Task: estimate the PBE result for B27 TiSi (uniaxial strain ∥ [010]: +3%, transverse dimensions constant).
Answer: E_strain 10.63 meV atom⁻¹ and longitudinal stress in uniaxial tension (+) or compression (−) 7.396 GPa

Task: estimate the PBE result for Mn3AgN (P-4m2).
Answer: net magnetic moment μ 0.00 μB/atom

Task: estimate the AM05 result for TiAgAl2 (Fm-3m).
Answer: density of electronic states g(E) within roughly 0.2 eV on either side of the Fermi level 0.884 states/eV per atom, mean Fermi speed 2.837 10⁵ m/s and maximum local spin moment 0.000 μB

Q: What does MACE-MPA-0 (machine-learned potential) give for GaSb (Pmmn)?
A: The formation energy is 0.02 eV/atom.
In the lab, GaSb (F-43m) shows a formation enthalpy of -41.8 kJ/mol (298 K).

Task: estimate the LDA result for a sheet of VSnS4 (+1.5% biaxial strain in its plane).
Answer: density of electronic states g(E) within roughly 0.2 eV on either side of the Fermi level 0.522 states/eV per atom, spin polarization around the Fermi energy 11.38 %, maximum local spin moment 0.337 μB, E_strain 3.559 meV atom⁻¹ and mean normal membrane stress (tension positive) 1.219 N/m

Task: estimate the PBE result for TaSbSe5 (I4mm).
Answer: density of electronic states g(E) within roughly 0.2 eV on either side of the Fermi level 0.488 states/eV per atom

Q: What does SevenNet-0 (machine-learned potential) give for SnSi7C8 (Pm)?
A: The cell volume per atom is 11.2 Å3/atom.

Task: estimate the SevenNet-l3i5 (machine-learned potential) result for BaCrSb2 (I4/mmm) (remark: doubtful: it relaxed to a cell whose proportions differ from the given one's by over 8%; without LO-TO splitting).
Answer: ω_max(Γ) 130 cm-1